Calculated properties

Within RPBE ΔSCF on r2SCAN+rVV10 geometries, a surface Pd atom (bonded to H and 9 Pd; level with the adsorbate-free surface's top heavy atom; one of 3 alike) beside reacted HBr (split into Br (on Pd) and H (on Pd)) on bare Pd(111) (coverage 0.95 per nm²) (remark: other products may be lower) is found to have a core-level Pd 3d5/2 binding energy (from the Fermi level, calibrated to one measured line) of 335.04 eV and a core-level Pd 3d5/2 binding-energy shift (relative to the substrate's own line) of -0.05 eV.